DFT results

Task: estimate the HSE12s+SOC result for ordered In0.5Ga0.5Sb (Pmm2).
Answer: theoretical bandgap energy 0.0 eV
In experiments on In0.5Ga0.5Sb (alloy, F-43m), the band gap is 0.34 eV.

Task: estimate the LDA result for Zn5Ag (P-62m).
Answer: average DOS within approximately ±0.2 eV of the Fermi level 0.140 states/eV per atom

Q: What does r²SCAN give for BeAg2TiO4 (I-42m)?
A: The calculated density is 5.815 g/cc, the average nearest-neighbor distance is 1.853 Å, the unit cell dimension a is 4.186 Å, the c-axis lattice parameter is 10.97 Å and the O-site bond length averaged over the 4 nearest neighbours is 2.046 Å.

Task: estimate the PBEsol result for Ni6TiSi4 (P-6m2).
Answer: C33 302.2 GPa, C44 99.74 GPa, ν_VRH 0.326, polycrystalline longitudinal elastic wave velocity vl 6.852 km/s, speed of sound (shear waves, polycrystal) 3.479 km/s and θD from elastic constants 511.9 K

Task: estimate the EV93 result for HfZrMo4 (F-43m).
Answer: average DOS within approximately ±0.2 eV of the Fermi level 0.539 states/eV per atom

Q: What does GFN1-xTB (tight binding) give for CSi9 (I-4)?
A: The G_Hill is 54.56 GPa, the E_VRH is 139.3 GPa, the C11 is 165.4 GPa, the C12 is 66.94 GPa and the C13 is 79.31 GPa.

Task: estimate the PBEsol result for Zn3Mg4O7 (I4/mmm).
Answer: lowest zone-center optical phonon frequency (negative if imaginary) 91.65 cm⁻¹, average κL at 300 K 11.09 W/(m K), κL (⊥ c, 300 K) 12.65 W/(m K) and isotopically pure lattice thermal conductivity κ_pure at 300 K, averaged over x, y and z 11.30 W/(m K)

Q: What does rVV10 give for TiHf2S3Se2Te (Cm)?
A: The average DOS within approximately ±0.4 eV of the Fermi level is 0.338 states/eV per atom, the G_Hill is 20.30 GPa, the E_VRH is 50.69 GPa, the highest zone-center phonon frequency of the computed cell is 318.6 cm⁻¹, the mixing energy relative to Hf3S3Se2Te and Ti3S3Se2Te in the Cm structure is 24.60 meV/atom and the ν_VRH is 0.249.

Q: What does PBEsol give for TaCrBa2O6 (Fm-3m) (remark: not the ground state)?
A: The V/N is 13 Å3/atom.

Task: estimate the PBEsol result for PdTa2 (P4/nmm) (under +1.5% shear between [001] and [100]).
Answer: average DOS within approximately ±0.2 eV of the Fermi level 0.807 states/eV per atom, strain energy 1.180 meV/atom and shearing stress 1.472 GPa

Task: estimate the HISS result for GeSiCSn (Cc) (under 2.5 GPa pressure).
Answer: V/N 17 Å3/atom

Task: estimate the r²SCAN result for Al2Sr3O6 (I4/mmm) ((001) plane strained biaxially by +0.8%).
Answer: (001) out-of-plane strain -0.413 %